DFT results

Within r²SCAN on HSE06 geometries, carbon substituting for aluminum in wurtzite aluminum nitride (charge 0, spin 1/2, about Cs symmetry, nucleus: Al with 4 N at 1.87 to 2.00 Å, 3.08 Å from the atom with the most spin, mean of 2 alike) (remark: the isotropic part lacks core polarization) is found to have a ²⁷Al isotropic hyperfine coupling constant of 21.3 MHz and a ²⁷Al dipolar hyperfine coupling b (A∥ = a_iso + 2b) of 1.71 MHz.
Hafnium substituting for aluminum in α-alumina (charge 0, spin 1/2, about C3 symmetry, nucleus: Al with 6 O at 1.84 to 1.97 Å, 3.62 Å from the atom with the most spin, mean of 3 alike) was studied in DD-PBE0 on HSE06 geometries (remark: the isotropic part lacks core polarization), where its ²⁷Al isotropic hyperfine coupling constant equals 2.01 MHz and its ²⁷Al dipolar hyperfine coupling b (A∥ = a_iso + 2b) equals 0.31 MHz.